Relaxed structures from a DFT study of atomic N adsorbed on α-cristobalite SiO2(101) with 4.9 OCH3 per nm²

They can include metastable forms and reference structures, such as a clean host or a free molecule. Learned potentials proposed many of the starting structures, and made any amorphous part.

A slab (C8H32NO64Si32, net moment 1 μB), relaxed in r2SCAN+rVV10 with the first 40 atoms held:
137
Lattice="12.8567 0 0 -2.0524 12.6918 0 0 0 27" pbc="T T F"
H 7.08 2.814 5
H 3.353 5.987 5
H -0.375 9.16 5
H 8.755 12.333 5
H 1.73 0.184 5.474
H 10.859 3.357 5.474
H 7.132 6.53 5.474
H 3.405 9.703 5.474
O 5.86 1.102 6.332
O 2.133 4.275 6.332
O 11.262 7.448 6.332
O 7.535 10.621 6.332
Si 6.589 2.542 6.355
Si 2.862 5.715 6.355
Si -0.866 8.888 6.355
Si 8.264 12.061 6.355
Si 2.254 0.294 6.843
O 9.267 0.518 6.773
Si 11.383 3.467 6.843
O 5.539 3.691 6.773
Si 7.656 6.64 6.843
O 1.812 6.864 6.773
Si 3.929 9.813 6.843
O 10.941 10.037 6.773
O 0 2.816 6.898
O 9.129 5.989 6.898
O 5.402 9.162 6.898
O 1.675 12.335 6.898
Si 5.232 0.017 7.345
O 2.383 1.84 7.29
Si 1.505 3.19 7.345
O 11.512 5.013 7.29
Si 10.634 6.363 7.345
O 7.785 8.186 7.29
Si 6.907 9.536 7.345
O 4.058 11.358 7.29
O 7.806 2.577 7.414
O 4.078 5.75 7.414
O 0.351 8.923 7.414
O 9.48 12.096 7.414
Si 9.102 1.718 7.841
Si 5.378 4.892 7.847
Si 1.648 8.064 7.843
Si 10.779 11.237 7.846
O 10.407 2.672 7.867
O 6.68 5.848 7.865
O 2.952 9.019 7.866
O -0.775 12.194 7.865
O 5.263 0.65 8.833
O 1.534 3.819 8.834
O 10.665 6.998 8.831
O 6.944 10.18 8.827
O 8.885 1.107 9.317
O 5.193 4.3 9.336
O 1.443 7.454 9.322
O 10.589 10.639 9.332
Si 4.705 0.388 10.324
O 0.236 2.129 10.339
Si 0.985 3.56 10.329
O 9.357 5.303 10.319
Si 10.112 6.731 10.323
O 5.638 8.467 10.281
Si 6.387 9.897 10.314
O 1.888 11.657 10.32
O 3.684 1.56 10.746
O -0.048 4.726 10.743
O 9.078 7.894 10.744
O 5.351 11.057 10.744
O 10.985 0.591 10.847
Si 9.52 1.265 10.792
Si 5.805 4.463 10.825
Si 2.07 7.618 10.801
Si -1.656 10.798 10.82
O 7.275 3.804 10.916
O 3.538 6.949 10.873
O -0.185 10.139 10.909
O 9.675 2.82 11.195
O 5.934 6.018 11.245
O 2.217 9.176 11.199
O -1.528 12.353 11.24
Si 12.482 1.002 11.312
Si 8.798 4.172 11.323
Si 5.044 7.367 11.3
Si 1.333 10.522 11.322
O 5.925 0.418 11.386
O 2.204 3.61 11.388
O 11.331 6.778 11.382
O 7.597 9.938 11.382
O 8.54 0.514 11.834
Si 3.5 2.757 11.825
O 4.821 3.695 11.847
Si -0.23 5.924 11.82
O 1.092 6.863 11.842
Si 8.897 9.09 11.822
O 10.216 10.03 11.842
Si 5.175 12.262 11.808
O 12.487 1.611 12.814
O 8.922 4.74 12.834
O 5.099 8.039 12.77
O 1.442 11.1 12.83
O 3.224 2.225 13.325
O -0.511 5.389 13.318
O 8.618 8.561 13.322
O 4.888 11.715 13.313
H 6.377 10.255 13.611
H 4.345 0.523 13.737
H 0.581 3.667 13.735
H 9.775 6.878 13.72
H 10.247 3.476 13.815
H 11.1 0.454 13.857
C 12.127 0.823 13.944
H 3.884 6.786 13.91
C 9.265 3.933 13.956
C 4.838 7.32 13.968
H 1.039 9.416 13.999
H 2.746 9.941 13.958
C 1.708 10.281 13.967
C 4.206 1.542 14.101
H 5.165 2.068 14.071
H 8.519 3.149 14.118
C 0.462 4.69 14.094
H 1.431 5.196 14.058
C 9.606 7.887 14.1
H 10.552 8.436 14.094
C 5.815 11.053 14.091
H 10.753 12.664 14.054
H 5.638 6.602 14.165
H 12.205 1.456 14.828
H 9.297 4.582 14.831
H 4.788 8.044 14.781
H 1.542 10.889 14.857
H 3.849 1.514 15.131
H 0.11 4.675 15.126
H 9.236 7.83 15.124
N 5.293 10.739 15.354
H 4.903 11.551 15.818
H 5.996 10.315 15.944

A slab (C8H32NO64Si32, net moment 3 μB), relaxed in r2SCAN+rVV10 with the first 40 atoms held:
137
Lattice="12.8567 0 0 -2.0524 12.6918 0 0 0 27" pbc="T T F"
H 7.08 2.814 5
H 3.353 5.987 5
H -0.375 9.16 5
H 8.755 12.333 5
H 1.73 0.184 5.474
H 10.859 3.357 5.474
H 7.132 6.53 5.474
H 3.405 9.703 5.474
O 5.86 1.102 6.332
O 2.133 4.275 6.332
O 11.262 7.448 6.332
O 7.535 10.621 6.332
Si 6.589 2.542 6.355
Si 2.862 5.715 6.355
Si -0.866 8.888 6.355
Si 8.264 12.061 6.355
Si 2.254 0.294 6.843
O 9.267 0.518 6.773
Si 11.383 3.467 6.843
O 5.539 3.691 6.773
Si 7.656 6.64 6.843
O 1.812 6.864 6.773
Si 3.929 9.813 6.843
O 10.941 10.037 6.773
O 0 2.816 6.898
O 9.129 5.989 6.898
O 5.402 9.162 6.898
O 1.675 12.335 6.898
Si 5.232 0.017 7.345
O 2.383 1.84 7.29
Si 1.505 3.19 7.345
O 11.512 5.013 7.29
Si 10.634 6.363 7.345
O 7.785 8.186 7.29
Si 6.907 9.536 7.345
O 4.058 11.358 7.29
O 7.806 2.577 7.414
O 4.078 5.75 7.414
O 0.351 8.923 7.414
O 9.48 12.096 7.414
Si 9.104 1.722 7.839
Si 5.378 4.892 7.843
Si 1.65 8.064 7.844
Si 10.783 11.239 7.846
O 10.38 2.701 7.857
O 6.679 5.849 7.865
O 2.952 9.022 7.863
O -0.757 12.169 7.856
O 5.251 0.654 8.835
O 1.512 3.788 8.843
O 10.685 7.039 8.814
O 6.948 10.192 8.823
O 8.886 1.111 9.324
O 5.201 4.295 9.334
O 1.485 7.452 9.329
O 10.596 10.635 9.333
O 12.301 1.132 9.415
Si 4.632 0.433 10.31
O 9.53 5.307 10.338
Si 10.185 6.78 10.321
O 5.657 8.518 10.327
Si 6.413 9.942 10.322
O 1.742 11.743 10.287
Si 1.173 3.715 10.413
O 3.692 1.675 10.724
O 5.396 11.118 10.747
Si 9.422 1.277 10.835
O 7.398 3.852 10.76
Si 5.912 4.474 10.776
O 0.098 4.863 10.765
Si 2.145 7.685 10.789
O 9.089 7.882 10.753
Si -1.591 10.736 10.803
O 0.633 2.282 10.9
O 3.597 6.991 10.887
O -0.15 10.007 10.857
N 10.889 0.374 11.025
Si 12.614 0.898 11.089
O 2.331 9.265 11.087
O 9.733 2.814 11.203
O 6.014 6.034 11.18
O -1.355 12.272 11.245
O 2.518 3.968 11.277
Si 8.885 4.191 11.292
Si 5.111 7.367 11.313
Si 1.333 10.527 11.263
O 5.809 0.365 11.412
O 11.417 6.904 11.358
O 7.645 9.978 11.369
Si 3.619 2.9 11.789
Si -0.15 6.06 11.829
Si 8.921 9.097 11.814
O 10.264 10.002 11.837
Si 5.088 12.271 11.84
O 8.373 0.64 11.88
O 5.05 3.657 11.869
O 1.156 7.021 11.884
O 12.186 1.295 12.705
O 8.905 4.745 12.813
O 5.211 7.935 12.827
O 1.422 11.062 12.789
H 9.298 12.16 13.243
O 3.194 2.415 13.269
O -0.474 5.494 13.309
O 8.619 8.584 13.317
O 4.843 11.693 13.327
H 0.317 3.572 13.481
H 4 0.533 13.647
C 11.938 0.292 13.666
H 9.755 6.879 13.693
H 6.099 10.071 13.687
H 10.092 3.378 13.835
H 6.413 6.574 13.838
H 2.69 9.734 13.763
H 1.428 4.887 13.935
C 1.721 10.221 13.899
C 9.16 3.936 13.957
C 0.386 4.555 13.956
C 5.474 7.119 13.963
H 0.948 9.459 14.033
H -2.02 12.567 14.013
C 4.003 1.543 14.059
H 5.034 1.907 14.112
H 8.338 3.236 14.131
H 4.661 6.406 14.13
C 9.585 7.879 14.096
H 10.536 8.419 14.122
C 5.861 11.054 14.096
H 6.77 11.663 14.124
H 11.392 0.735 14.5
H 9.252 4.6 14.816
H 5.556 7.775 14.829
H 1.762 10.851 14.787
H 0.062 4.471 14.993
H 3.582 1.526 15.065
H 9.194 7.799 15.11
H 5.481 10.941 15.112

A slab (C8H32NO64Si32, net moment 3 μB), relaxed in r2SCAN+rVV10 with the first 40 atoms held:
137
Lattice="12.8567 0 0 -2.0524 12.6918 0 0 0 27" pbc="T T F"
H 7.08 2.814 5
H 3.353 5.987 5
H -0.375 9.16 5
H 8.755 12.333 5
H 1.73 0.184 5.474
H 10.859 3.357 5.474
H 7.132 6.53 5.474
H 3.405 9.703 5.474
O 5.86 1.102 6.332
O 2.133 4.275 6.332
O 11.262 7.448 6.332
O 7.535 10.621 6.332
Si 6.589 2.542 6.355
Si 2.862 5.715 6.355
Si -0.866 8.888 6.355
Si 8.264 12.061 6.355
Si 2.254 0.294 6.843
O 9.267 0.518 6.773
Si 11.383 3.467 6.843
O 5.539 3.691 6.773
Si 7.656 6.64 6.843
O 1.812 6.864 6.773
Si 3.929 9.813 6.843
O 10.941 10.037 6.773
O 0 2.816 6.898
O 9.129 5.989 6.898
O 5.402 9.162 6.898
O 1.675 12.335 6.898
Si 5.232 0.017 7.345
O 2.383 1.84 7.29
Si 1.505 3.19 7.345
O 11.512 5.013 7.29
Si 10.634 6.363 7.345
O 7.785 8.186 7.29
Si 6.907 9.536 7.345
O 4.058 11.358 7.29
O 7.806 2.577 7.414
O 4.078 5.75 7.414
O 0.351 8.923 7.414
O 9.48 12.096 7.414
Si 9.104 1.718 7.844
Si 5.376 4.891 7.843
Si 1.651 8.065 7.846
Si 10.778 11.237 7.842
O 10.407 2.674 7.865
O 6.679 5.847 7.865
O 2.953 9.021 7.864
O -0.776 12.193 7.865
O 5.263 0.661 8.827
O 1.53 3.824 8.832
O 10.661 7.001 8.83
O 6.932 10.166 8.834
O 8.909 1.117 9.328
O 5.18 4.279 9.322
O 1.469 7.475 9.337
O 10.58 10.629 9.322
Si 4.691 0.405 10.313
O 0.184 2.163 10.33
Si 0.962 3.579 10.322
O 9.316 5.333 10.315
Si 10.09 6.752 10.318
O 5.592 8.508 10.344
Si 6.368 9.924 10.325
O 1.872 11.673 10.295
O 3.665 1.579 10.725
O -0.056 4.761 10.727
O 9.069 7.933 10.725
O 5.349 11.108 10.726
Si 9.518 1.293 10.815
Si 5.793 4.454 10.806
Si 2.066 7.649 10.83
Si -1.661 10.807 10.805
O 10.982 0.621 10.916
O 7.258 3.786 10.908
O 3.532 6.983 10.948
O -0.195 10.141 10.901
O 9.67 2.855 11.203
O 5.944 6.017 11.183
O 2.208 9.208 11.233
O -1.512 12.37 11.185
Si 12.499 1.014 11.322
Si 8.772 4.193 11.317
Si 5.057 7.358 11.342
Si 1.316 10.554 11.314
O 5.9 0.443 11.384
O 2.177 3.614 11.386
O 11.3 6.791 11.387
O 7.583 9.968 11.389
O 8.518 0.554 11.846
Si 3.481 2.767 11.813
O 4.797 3.715 11.84
Si -0.252 5.946 11.815
O 1.06 6.899 11.845
Si 8.888 9.121 11.813
O 10.204 10.067 11.841
Si 5.154 12.293 11.814
O -0.251 1.574 12.839
O 8.871 4.787 12.822
O 1.401 11.187 12.803
O 5.192 7.897 12.864
O 3.207 2.222 13.309
O -0.531 5.397 13.308
O 8.617 8.574 13.309
O 4.874 11.744 13.307
H 4.434 0.593 13.725
H 0.496 3.638 13.722
H 9.793 6.907 13.723
H 6.023 10.061 13.727
H 1.036 0.275 13.828
H 6.684 6.758 13.759
H 10.074 3.468 13.884
C 5.661 7.09 13.943
C 0.062 0.753 13.961
C 9.113 3.98 13.97
H 1.429 5.13 13.982
H 2.653 10 13.953
C 1.646 10.423 13.977
C 4.205 1.589 14.107
H 5.123 2.183 14.128
H 8.318 3.241 14.107
C 0.439 4.672 14.066
H 5.016 6.218 14.091
C 9.61 7.916 14.096
H 10.549 8.476 14.09
H 0.916 9.615 14.085
C 5.86 11.076 14.094
H 6.809 11.62 14.078
H 10.102 12.677 14.111
N 2.556 7.349 14.551
H 0.098 1.396 14.84
H 9.138 4.64 14.838
H 5.639 7.703 14.844
H 1.561 11.093 14.833
H 3.812 1.508 15.121
H 0.126 4.696 15.11
H 9.235 7.864 15.119
H 5.491 11.036 15.119

A slab (C8H32O64Si32), relaxed in r2SCAN+rVV10 with the first 40 atoms held:
136
Lattice="12.8567 0 0 -2.0524 12.6918 0 0 0 27" pbc="T T F"
H 7.08 2.814 5
H 3.353 5.987 5
H -0.375 9.16 5
H 8.755 12.333 5
H 1.73 0.184 5.474
H 10.859 3.357 5.474
H 7.132 6.53 5.474
H 3.405 9.703 5.474
O 5.86 1.102 6.332
O 2.133 4.275 6.332
O 11.262 7.448 6.332
O 7.535 10.621 6.332
Si 6.589 2.542 6.355
Si 2.862 5.715 6.355
Si -0.866 8.888 6.355
Si 8.264 12.061 6.355
Si 2.254 0.294 6.843
O 9.267 0.518 6.773
Si 11.383 3.467 6.843
O 5.539 3.691 6.773
Si 7.656 6.64 6.843
O 1.812 6.864 6.773
Si 3.929 9.813 6.843
O 10.941 10.037 6.773
O 0 2.816 6.898
O 9.129 5.989 6.898
O 5.402 9.162 6.898
O 1.675 12.335 6.898
Si 5.232 0.017 7.345
O 2.383 1.84 7.29
Si 1.505 3.19 7.345
O 11.512 5.013 7.29
Si 10.634 6.363 7.345
O 7.785 8.186 7.29
Si 6.907 9.536 7.345
O 4.058 11.358 7.29
O 7.806 2.577 7.414
O 4.078 5.75 7.414
O 0.351 8.923 7.414
O 9.48 12.096 7.414
Si 9.104 1.718 7.844
Si 5.377 4.891 7.844
Si 1.649 8.064 7.844
Si 10.779 11.237 7.844
O 10.407 2.674 7.865
O 6.679 5.848 7.865
O 2.952 9.02 7.865
O -0.776 12.194 7.865
O 5.26 0.653 8.831
O 1.532 3.826 8.831
O 10.661 7 8.83
O 6.935 10.173 8.83
O 8.91 1.115 9.327
O 5.184 4.29 9.329
O 1.453 7.46 9.326
O 10.586 10.634 9.328
Si 4.689 0.405 10.319
O 0.188 2.16 10.32
Si 0.962 3.579 10.319
O 9.318 5.334 10.32
Si 10.092 6.752 10.319
O 5.591 8.506 10.318
Si 6.365 9.925 10.319
O 1.862 11.679 10.319
O 3.67 1.586 10.724
O -0.058 4.76 10.725
O 9.072 7.933 10.725
O 5.344 11.105 10.724
Si 9.518 1.291 10.814
Si 5.791 4.466 10.816
Si 2.063 7.636 10.812
Si -1.663 10.81 10.815
O 10.984 0.623 10.919
O 7.256 3.799 10.921
O 3.528 6.967 10.914
O -0.198 10.143 10.921
O 9.666 2.853 11.2
O 5.937 6.028 11.206
O 2.213 9.198 11.199
O -1.515 12.373 11.201
Si 12.501 1.022 11.323
Si 8.774 4.195 11.324
Si 5.043 7.369 11.321
Si 1.32 10.539 11.323
O 5.901 0.443 11.387
O 2.174 3.616 11.387
O 11.304 6.79 11.387
O 7.576 9.962 11.387
O 8.52 0.549 11.844
Si 3.479 2.772 11.814
O 4.793 3.722 11.845
Si -0.248 5.945 11.814
O 1.066 6.895 11.844
Si 8.882 9.118 11.814
O 10.195 10.069 11.844
Si 5.154 12.29 11.814
O -0.247 1.606 12.83
O 8.886 4.779 12.831
O 5.146 7.962 12.825
O 1.432 11.122 12.831
O 3.203 2.222 13.308
O -0.524 5.396 13.308
O 8.606 8.569 13.308
O 4.879 11.741 13.308
H 4.382 0.558 13.72
H 0.649 3.728 13.721
H 9.783 6.903 13.723
H 6.061 10.08 13.724
H 2.701 9.824 13.842
H 1.006 0.304 13.856
H 10.139 3.475 13.853
H 6.322 6.618 13.886
C 0.039 0.8 13.969
C 9.174 3.973 13.969
C 5.374 7.154 13.975
C 1.734 10.318 13.967
H 12.118 0.047 14.124
C 4.195 1.565 14.096
H 5.132 2.128 14.094
H 8.394 3.222 14.127
C 0.466 4.737 14.095
H 1.406 5.296 14.091
H 4.562 6.434 14.119
C 9.599 7.912 14.095
H 10.538 8.473 14.089
H 0.959 9.565 14.132
C 5.872 11.087 14.097
H 6.809 11.652 14.094
H 0.076 1.458 14.838
H 9.214 4.631 14.837
H 5.419 7.816 14.84
H 1.781 10.977 14.834
H 3.817 1.507 15.117
H 0.09 4.683 15.117
H 9.224 7.858 15.118
H 5.494 11.032 15.119
